Calculated properties

[r2SCAN+DMFT at 600 K with no U on the anions and a fixed double counting, paramagnetic, from the conductivity under 0.5 eV] ScMn3Co4Sb4 (P-43m), double counting: fixed, bands: r2scan, kelvin: 600, wavelength: 5000: plasma energy ħω_p from σ_1(ω) below 0.5 eV in dynamical mean-field theory = 2.72 eV
[r2SCAN+rVV10] La2ZrS5 (Pnma): net spin moment = 0.00 μB/atom
[GGA-PBEsol] Sc3NbAs4 (P6_3/mmc, No. 194): cell volume per atom = 19.0 Å³/atom
[HSE] CaZn3O4 (Pmn2_1, No. 31): calculated E_gap = 3.22 eV